First-principles data

α-cristobalite SiO2(101) slab with 4.9 single Si–OH groups per square nanometer of surface, reaction O-WF5* + glycol → O-WF4(OCH2CH2OH)* + HF (co-reactant's ligand exchange; following O-H* + WF6 → O-WF5* + HF; the grafted W is bonded to one O of the surface), simulation box cross-sectional area: 1.63 nm2 | HSE06-D3(BJ)//r2SCAN+rVV10 | computed gap of the thin slab with its surface states (before the step) 4.51 eV | highest occupied level of the slab (before the step, relative to vacuum) -9.41 eV | lowest unoccupied level of the slab (before the step, relative to vacuum) -4.90 eV | computed gap of the thin slab with its surface states (at the transition state) 4.78 eV | computed gap of the thin slab with its surface states (after the step, with any gaseous product gone) 4.89 eV | highest occupied level of the slab (after the step, with any gaseous product gone, relative to vacuum) -8.74 eV